Calculated properties

Within DFT (r2SCAN), the (110) facet of BeP$_{2}$O$_{6}$ (space group C222$_{1}$, no. 20) (O-terminated, with O, P, O and BePO beneath) is found to have a change in distance of the outermost O atoms from the slab midplane on relaxation of 0.00 angstrom. Within r2SCAN+rVV10, the (0001) surface of Sb2S (space group P-3m1) (ending in Sb over Sb and S) is found to have a change in distance of the outermost Sb atoms from the slab midplane on relaxation of 0.03 angstrom. Within r2SCAN+U, the (100) facet of Sr$_{2}$Co(PO$_{4}$)$_{2}$ (space group P2$_{1}$/c, no. 14) (terminated by a half-occupied layer of Sr$_{2}$O$_{2}$, with PO beneath) is found to have a change in distance of the outermost Sr atoms from the slab midplane on relaxation of -0.24 angstrom and a change in distance of the outermost O atoms from the slab midplane on relaxation of 0.12 angstrom. The (110) facet of Sc$_{3}$ZrN$_{4}$ (space group Cmmm, no. 65) (terminated by a half-occupied layer of Sc, with 2 N beneath) was studied in DFT (r2SCAN), where its change in distance of the outermost Sc atoms from the slab midplane on relaxation equals -0.22 angstrom. The (001) facet of SrCu$_{2}$S$_{2}$ (space group Pnma, no. 62) (SrS-terminated, with Cu beneath) was studied in DFT (r2SCAN), where its change in distance of the outermost S atoms from the slab midplane on relaxation equals 0.04 angstrom and its change in distance of the outermost Sr atoms from the slab midplane on relaxation equals -0.31 angstrom. Within r2SCAN+rVV10, the (010) facet of CrO$_{3}$ (space group Ama2, no. 40) (O-terminated, with O beneath) is found to have a change in distance of the outermost O atoms from the slab midplane on relaxation of 0.05 angstrom. The (10-10) surface of La2PtAs2 (space group P63/mmc) (ending in As (out of La2As) over 2 La (out of La2As) and Pt2As2) was studied in r2SCAN+rVV10, where its change in distance of the outermost As atoms from the slab midplane on relaxation equals -0.14 angstrom. The (010) surface of Y3GaS6 (space group Cmc21) (ending in 2 S over S) was studied in DFT (r2SCAN), where its change in distance of the outermost S atoms from the slab midplane on relaxation equals 0.21 angstrom. Within DFT (r2SCAN), the (011) facet of Ca$_{3}$Zn$_{9}$Al$_{2}$ (space group Immm, no. 71) (terminated by a half-occupied layer of Zn, with Zn and CaZnAl beneath) is found to have a change in distance of the outermost Zn atoms from the slab midplane on relaxation of -0.43 angstrom. Within DFT (r2SCAN), the (010) facet of Zr$_{3}$PdPt$_{2}$In$_{2}$Ga (space group Amm2, no. 38) (terminated by a half-occupied layer of ZrPdGa, with In beneath) is found to have a change in distance of the outermost Zr atoms from the slab midplane on relaxation of -0.34 angstrom, a change in distance of the outermost Ga atoms from the slab midplane on relaxation of 0.20 angstrom and a change in distance of the outermost Pd atoms from the slab midplane on relaxation of -0.13 angstrom. The (111) facet of Ca$_{2}$BiO$_{4}$ (space group Fd$\bar{3}$m, no. 227) (terminated by a half-occupied layer of Ca, with Bi beneath) was studied in DFT (r2SCAN), where its change in distance of the outermost Ca atoms from the slab midplane on relaxation equals -0.11 angstrom. The (0001) facet of Ni$_{2}$Si$_{3}$ (space group P6$_{3}$/mmc, no. 194) (Si-terminated, with Ni beneath) was studied in DFT (r2SCAN), where its change in distance of the outermost Si atoms from the slab midplane on relaxation equals -0.24 angstrom. Within r2SCAN+U, the (01-12) surface of Ba2NiTeO6 (space group R-3m) (ending in Ba over O) is found to have a change in distance of the outermost Ba atoms from the slab midplane on relaxation of -0.34 angstrom. Within DFT (r2SCAN), the (0001) surface of C14 Laves phase TiFe2 (space group P63/mmc) (ending in half a plane of Fe over Ti) is found to have a change in distance of the outermost Fe atoms from the slab midplane on relaxation of -0.09 angstrom. The (20$\bar{1}$) facet of NbCl$_{4}$ (space group C2/m, no. 12) (terminated by 3 Cl, with Cl beneath) was studied in r2SCAN+rVV10, where its change in distance of the outermost Cl atoms from the slab midplane on relaxation equals 0.02 angstrom. The (110) facet of In$_{4}$GeS$_{4}$ (space group Pa$\bar{3}$, no. 205) (terminated by a half-occupied layer of In$_{2}$Ge$_{2}$S$_{2}$, with In beneath) was studied in DFT (r2SCAN), where its change in distance of the outermost S atoms from the slab midplane on relaxation equals 0.29 angstrom, its change in distance of the outermost In atoms from the slab midplane on relaxation equals -1.48 angstrom and its change in distance of the outermost Ge atoms from the slab midplane on relaxation equals -0.62 angstrom. The (010) surface of PrRe4Si2 (space group Cmmm) (ending in half a plane of Pr over Si) was studied in DFT (r2SCAN), where its change in distance of the outermost Pr atoms from the slab midplane on relaxation equals -0.34 angstrom. Within DFT (r2SCAN), the (110) facet of chalcopyrite BeSiAs$_{2}$ (BeSiAs$_{2}$-terminated, with BeSiAs$_{2}$ beneath) is found to have a change in distance of the outermost Be atoms from the slab midplane on relaxation of -0.43 angstrom and a change in distance of the outermost Si atoms from the slab midplane on relaxation of -0.42 angstrom. The (001) surface of UAsP (space group P4/nmm) (ending in P over U) was studied in DFT (r2SCAN), where its change in distance of the outermost P atoms from the slab midplane on relaxation equals 0.07 angstrom. The (102) surface of Y2RuZn (space group P4/mmm) (ending in Y over RuZn) was studied in DFT (r2SCAN), where its change in distance of the outermost Y atoms from the slab midplane on relaxation equals 0.21 angstrom. Within DFT (r2SCAN), the (001) facet of Ba$_{2}$NdBiO$_{6}$ (space group C2/m, no. 12) (terminated by a half-occupied layer of Bi, with 2 O beneath) is found to have a change in distance of the outermost Bi atoms from the slab midplane on relaxation of -0.11 angstrom. Within DFT (r2SCAN), the (10$\bar{1}$1) facet of ordered Zr$_{0.5}$Ti$_{0.5}$N (space group R$\bar{3}$m, no. 166) (terminated by a half-occupied layer of Zr, with N beneath) is found to have a change in distance of the outermost Zr atoms from the slab midplane on relaxation of -0.08 angstrom. Within r2SCAN+rVV10, the (001) surface of AgIn3As2Te2 (space group P-4m2) (ending in half a plane of Ag over Te) is found to have a change in distance of the outermost Ag atoms from the slab midplane on relaxation of -1.45 angstrom. Within DFT (r2SCAN), the (001) facet of UPb (space group I4$_{1}$/amd, no. 141) (UPb-terminated, with UPb beneath) is found to have a change in distance of the outermost U atoms from the slab midplane on relaxation of -0.10 angstrom and a change in distance of the outermost Pb atoms from the slab midplane on relaxation of -0.06 angstrom.